tetragonal Ir$_{8}$Ta(110) surface [I4/mmm], 11.6 Å thick film by PBEsol -> surface energy σ 3.18 J m⁻²
hexagonal SnIn(11$\bar{2}$0) surface [P$\bar{6}$m2], 4.9 Å thick film by HSE06 (remark: doubtful: it includes the strain energy of another functional's geometry) -> surface energy σ 0.37 J m⁻²
AuBi [P63/mmc], (10-10) surface, 15.9 Å film by PBEsol -> surface energy σ 0.59 J m⁻²
MgPdGa [Pnma], (100) surface, 11.6 Å film by PBEsol -> surface energy σ 1.23 J m⁻²
orthorhombic Ga$_{2}$Pd$_{3}$Mg$_{3}$(010) surface [Cmcm], 9.9 Å thick film by HSE12s (remark: doubtful: it includes the strain energy of another functional's geometry) -> surface energy σ 0.94 J m⁻²
AuAg2 [Immm], (100) surface, 5.7 Å film by WC (remark: doubtful: it includes the strain energy of another functional's geometry) -> surface energy σ 1.19 J m⁻²
tetragonal Zn$_{3}$Ni$_{2}$Pd(110) surface [P4/mmm], 3.9 Å thick film by HSE06 (remark: doubtful: it includes the strain energy of another functional's geometry) -> surface energy σ 1.46 J m⁻²
orthorhombic Ga$_{3}$ZnY$_{4}$(100) surface [Imm2], 4.0 Å thick film by BEEF-vdW (remark: doubtful: it includes the strain energy of another functional's geometry) -> surface energy σ 1.21 J m⁻²
tetragonal Rh$_{8}$V(100) surface [I4/mmm], 8.0 Å thick film by HSE06 (remark: doubtful: it includes the strain energy of another functional's geometry) -> surface energy σ 2.60 J m⁻²
tetragonal Sn$_{4}$GeTe$_{5}$(100) surface [I4], 14.7 Å thick film by r2SCAN -> surface energy σ 0.23 J m⁻²
AgCu5 [P4/mmm], (110) surface, 5.6 Å film by EAM (force field) -> surface energy σ 1.22 J m⁻²
rhombohedral In$_{2}$Te$_{3}$(0001) surface [R$\bar{3}$c], 10.0 Å thick film by PBEsol -> surface energy σ 0.05 J m⁻²
Hf5ZrRu6 [Cmmm], (010) surface, 6.8 Å film by PET-OMat-S (machine-learned potential) -> surface energy σ 2.21 J m⁻²
LaPtAuAl5 [Imm2], (100) surface, 8.3 Å film by r2SCAN -> surface energy σ 1.28 J m⁻²
monoclinic ZnSb$_{2}$(001) surface [P2$_{1}$/c], 8.6 Å thick film by PBEsol -> surface energy σ 0.43 J m⁻²
triclinic In$_{2}$Ag$_{2}$Au$_{3}$(001) surface [P$\bar{1}$], 13.2 Å thick film by PBEsol -> surface energy σ 0.88 J m⁻²
monoclinic ZnIrCa$_{4}$(001) surface [C2/c], 11.0 Å thick film by MACE-MPA-0 (machine-learned potential) -> surface energy σ 0.61 J m⁻²
orthorhombic Ga$_{3}$Sr$_{2}$(100) surface [Fdd2], 7.8 Å thick film by PET-OMat-S (machine-learned potential) -> surface energy σ 0.52 J m⁻²
tetragonal AlRh$_{5}$(101) surface [P4/mmm], 10.6 Å thick film by PET-OMat-S (machine-learned potential) -> surface energy σ 2.08 J m⁻²
tetragonal HgCdS$_{2}$(100) surface [P$\bar{4}$m2], 18.6 Å thick film by SCAN+rVV10 (remark: doubtful: it includes the strain energy of another functional's geometry) -> surface energy σ 0.44 J m⁻²
rhombohedral Cd$_{4}$MgS$_{5}$(11$\bar{2}$0) surface [R3m], 4.1 Å thick film by r2SCAN -> surface energy σ 0.42 J m⁻²
rhombohedral Zn$_{2}$CuRu(10$\bar{1}$0) surface [R$\bar{3}$m], 7.7 Å thick film by r2SCAN -> surface energy σ 1.62 J m⁻²
orthorhombic NiY$_{2}$BaO$_{5}$(100) surface [Immm], 5.6 Å thick film by MACE-MPA-0 (machine-learned potential) (remark: not the ground state) -> surface energy σ 1.31 J m⁻²
WC-type HfS(11$\bar{2}$0) surface, 8.4 Å thick film by PBEsol -> surface energy σ 2.09 J m⁻²